## PtMoTeO8 [P3m1], on the lattice of ZrMoTeO8
HSE06@PBE results
theoretical band gap: 2.46 eV

## InSbSeTe2, sheet, on the lattice of BiSbSeTe2
HSE06@PBE results
theoretical smallest direct gap: 1.270 eV

## rhombohedral CuScCr₂Se₆ [R3, No. 146]
DFT-PBE results
remark: doubtful: it includes the strain energy of another functional's geometry
formation energy: -0.67 eV per atom

## Ba2HfPbO6 [P4/mmm]
GW (G0W0 from PBE) results
theoretical smallest direct gap: 1.519 eV

## NaZnHBr2 [Pmmm]
DFT (LDA) results
volume: 18.7 Å³ per atom

## tetragonal LiO [P4₂/mmc, No. 131]
DFT (LDA) results
remark: doubtful
mean Fermi velocity: 3.216 10⁵ m/s

## tetragonal InGaPAs [P-4m2, No. 115]
DFT-PBEsol results
volume: 24.0 Å³ per atom

## rhombohedral MgIrP₂ [R3m, No. 160]
DFT (LDA) results
remark: doubtful: it includes the strain energy of another functional's geometry
formation energy: -0.14 eV per atom

## tetragonal BeGeP₂ [I-42d, No. 122], +3% uniaxial strain along [001]
HSE06@PBE results
theoretical smallest direct gap: 2.026 eV

## Cs2AgSbCl6 double perovskite [Fm-3m], +5.4% shear strain between [110] and [001]
HSE06@PBE results
theoretical band gap: 2.12 eV

## rhombohedral InCrO₃ [R3c, No. 161], -2% biaxial strain in the (11-20) plane
DFT-PBE results
net magnetic moment: 0.60 μB per atom

## rhombohedral FeNi₃S₈ [R-3, No. 148]
MACE-MPA-0 (machine-learned potential) results
lowest optical phonon at the zone centre (negative if imaginary): 129.0 cm⁻¹

## La2SSe2 [P-6m2]
DFT-PBE results
hole mass (harmonic mean over directions): 0.447 m_e
shear modulus (Hill average): 10.48 GPa
Young's modulus (Hill average): 29.28 GPa
elastic constant C11: 72.46 GPa
elastic constant C12: 62.38 GPa

## orthorhombic AgInPBr [I2₁2₁2₁, No. 24], at 4 GPa
HSEsol results
theoretical band gap: 1.41 eV

## monoclinic Mg₅ZnO₆ [C2/m, No. 12], +4.5% shear strain between [001] and [010]
DFT-PBEsol results
remark: doubtful
hole mass (harmonic mean over directions): 1.731 m_e

## tetragonal PbSnO₂ [P4/nmm, No. 129], -1.6% biaxial strain in the (001) plane
HSE06@PBE results
theoretical smallest direct gap: 2.660 eV

## AlN [Fm-3m], -4.5% biaxial strain in the (110) plane
LAK results
energy relative to the unstrained cell: 84.36 meV/atom
mean in-plane stress, positive in tension: -39.42 GPa

## rhombohedral LuNiFeO₄ [R3m, No. 160]
DFT-PBE results
volume: 11.8 Å³ per atom

## MnHfO3 [R3c]
DFT-r2SCAN results
remark: not the ground state; doubtful
mean electron effective mass: 2.43 electron masses

## Sc3SbSeTe5 [Cm]
PET-OMAD-S (machine-learned potential) results
bulk modulus: 26 GPa

## wurtzite InN
DFT-PBE results
lattice constant a: 3.584 Å
lattice constant c: 5.796 Å
density: 6.634 g/cm³
mean distance to the nearest neighbour: 2.186 Å
measured: a = 3.545, c = 5.703 Å (wurtzite, polycrystal, c-axis oriented), density 6.88 g/cm³ (hexagonal, 298 K)

## SnSi2Ge3 [I-4m2]
GFN1-xTB (tight binding) results
volume: 24.5 Å³ per atom

## cubic Sr₂ScReO₆ [Fm-3m, No. 225], +2.25% biaxial strain in the (001) plane
optB86b-vdW results
theoretical band gap: 0.00 eV

## tetragonal PNbS₄ [I-4, No. 82], +2% biaxial strain in the (001) plane, other dimensions held
DFT-PBEsol results
remark: without LO-TO splitting
highest zone-center phonon frequency: 428 cm⁻¹

## K2TaSbO6 [Fm-3m]
DFT-PBEsol results
volume: 12.6 Å³ per atom

## trigonal GaSc₂N₃ [P3m1, No. 156]
PET-MAD-S 1.6 (machine-learned potential) results
bulk modulus: 127 GPa

## tetragonal PdNiAl₄ [P4/mmm, No. 123]
DFT (LDA) results
remark: doubtful: it includes the strain energy of another functional's geometry
formation energy: -0.45 eV per atom

## monoclinic VPtSSe₃ [Pm, No. 6]
DFT-PBE results
remark: doubtful: it includes the strain energy of another functional's geometry
formation energy: -0.54 eV per atom

## trigonal LaYSc₂O₆ [P3m1, No. 156]
WC results
hole mass (harmonic mean over directions): 1.208 m_e

## tetragonal RhCuAl₄ [P4/mmm, No. 123]
PET-OMAD-S (machine-learned potential) results
elastic constant C44: 49.50 GPa

## Hf₂ZrSe₆, free-standing 2D crystal
DFT-PBE results
ionization potential: 5.45 eV

## SnHfO3 [Pm-3m], at 6 GPa
DFT-PBEsol results
lowest optical phonon at the zone centre (negative if imaginary): -180.2 cm⁻¹
mean electronic relative permittivity: 7.573
long-wavelength refractive index (mean over directions): 2.752
birefringence (extraordinary less ordinary index): 0.000